Calculated properties

formula & system & functional & remark & result \\
\hline
AlMe2Cl adsorbed on α-cristobalite SiO2(101) with 4.9 NH2 per nm² & not dissociated, surface concentration 0.61E14 cm-2 & ωB97M-V//r2SCAN+rVV10 & not checked against measurements; counts from the monomer, though the vapour can be largely dimers; the surface is metastable, as it has a lower form & binding energy to the surface (negative if bound) -1.76 eV \\
CF$_3$COOH adsorption on TiN(111) carrying a complete O overlayer in the positions of the next N plane & coverage 1.08 per nm², reacted: split into C2O2F3 (on Ti) and H (on O), 1 O-H bond opened & vdW-DF2 & not checked against measurements; an idealized termination; other products may be lower & reaction energy for chemisorption from the gas, with reaction at the surface (negative = exothermic) -1.73 eV \\